First-principles data

- a-Si3N4 slab terminated by NH2 (4.3 nm⁻²) and NH (4.3 nm⁻²), reaction N-H* + HfCpCl3 → N-Hf(C5H5)Cl2* + HCl (HfCpCl3 = trichloro(cyclopentadienyl)hafnium) at a full inhibitor layer of acetylacetone (enol) (bound by Hacac + NH2* → C5H7O2* + NH3; 3.4 per nm²), less one molecule per cell,, 1.16 nm² surface unit cell, gas-phase pressure of 10 Pa: transition-state theory on rev-vdW-DF2//r2SCAN+rVV10 (remark: not checked against measurements; from a constrained structure, not a true saddle; its edge-sharing tetrahedra may be unusually reactive; one patch of a glass that a learned potential made; the slab has a lower form; with estimated vibrations) Arrhenius parameter Ea for the rate constant from the adsorbed state at 250 °C 2.31 eV, log10 of the surface reaction rate constant relative to the adsorbed state, k in s⁻¹, T = 250 °C -9.1, log10 of the probability of reaction per gas-surface collision at 250 °C -21.2
- alpha-quartz SiO2, Sn substituting for Si next to H at an interstitial site, charge 0, spin 1/2, about C1 symmetry, nucleus: Sn with 3 O at 1.94 to 2.01 Å, part of the defect and with the most spin: PBEsol on HSE06 geometries (remark: the isotropic part lacks core polarization) isotropic component of the tin-119 hyperfine tensor -13944 MHz, ¹¹⁹Sn dipolar hyperfine coupling T (A∥ = a_iso + 2T) -226 MHz